{"formula": "Cu3Au-type VIr3", "case": "As_Ir defect, 8.33% As", "xc": "MVS", "electronic density of states near the Fermi level (within about 0.4 eV) [states/eV per atom]": 0.640, "spin polarization ratio near the Fermi energy [%]": 50.21, "net magnetic moment of the simulation cell (spin only) [μB]": 2.169, "maximum site-projected spin moment [μB]": 0.930}
{"formula": "Fe7Co", "sg": "P4/mmm, #123", "xc": "rSCAN", "electronic density of states near the Fermi level (within about 0.4 eV) [states/eV per atom]": 0.653, "spin polarization ratio near the Fermi energy [%]": -53.18, "maximum site-projected spin moment [μB]": 2.722}
{"formula": "NbW2Mo", "sg": "Immm, #71", "xc": "SCAN+rVV10", "electronic density of states near the Fermi level (within about 0.4 eV) [states/eV per atom]": 0.433}
{"formula": "MnPd14Au", "sg": "P4/mmm, #123", "case": "neutral Vac_Pd defect (site 2 of 5), 32-atom cell", "xc": "r²SCAN", "electronic density of states near the Fermi level (within about 0.4 eV) [states/eV per atom]": 1.091, "spin polarization ratio near the Fermi energy [%]": -23.08, "net magnetic moment of the simulation cell (spin only) [μB]": 17.38, "maximum site-projected spin moment [μB]": 4.351}
{"formula": "ZrTi3Te12", "sg": "Cm, #8", "xc": "r²SCAN+D3(BJ)", "electronic density of states near the Fermi level (within about 0.4 eV) [states/eV per atom]": 0.316, "enthalpy of mixing ΔH_mix from the P21/m end members ZrTe3 and TiTe3 [meV atom⁻¹]": 6.779}
{"formula": "NbAu2", "sg": "P6/mmm", "case": "In substituting for Au, 1 in 18", "xc": "GGA-PBEsol", "electronic density of states near the Fermi level (within about 0.4 eV) [states/eV per atom]": 0.542}
{"formula": "YVGe", "sg": "P4/nmm, #129", "case": "Er_Y defect, 1 in 8", "xc": "GGA-PBEsol", "electronic density of states near the Fermi level (within about 0.4 eV) [states/eV per atom]": 1.037, "spin polarization ratio near the Fermi energy [%]": -15.38, "net magnetic moment of the simulation cell (spin only) [μB]": 6.46, "maximum site-projected spin moment [μB]": 2.675}
{"formula": "BaPt4In6", "sg": "P-6m2, #187", "case": "Pb_In defect (12-fold site), 1 in 18", "xc": "TM", "electronic density of states near the Fermi level (within about 0.4 eV) [states/eV per atom]": 0.365}
{"formula": "Ba3Pt7B2", "sg": "C2/m, #12", "case": "C_B defect, 1 in 6", "xc": "r²SCAN", "electronic density of states near the Fermi level (within about 0.4 eV) [states/eV per atom]": 0.303}
{"formula": "Ta4C2SbAs", "sg": "P-6m2, #187", "case": "Si_As defect, 1 in 4", "xc": "rMS-RPBEl", "electronic density of states near the Fermi level (within about 0.4 eV) [states/eV per atom]": 0.365}
{"formula": "Y2Ni4CuAs3", "sg": "P-4m2, #115", "case": "neutral Vac_As defect (4-fold site), 30-atom cell", "xc": "r²SCAN+rVV10", "remark": "doubtful: the average over energy may be far from the value at the Fermi level itself, and can even change the other way", "electronic density of states near the Fermi level (within about 0.4 eV) [states/eV per atom]": 0.631}
{"formula": "Bi2Te3-type In2Te3", "case": "Ti_In defect, 1 in 14", "xc": "HSE06+D3(BJ)", "electronic density of states near the Fermi level (within about 0.4 eV) [states/eV per atom]": 0.177}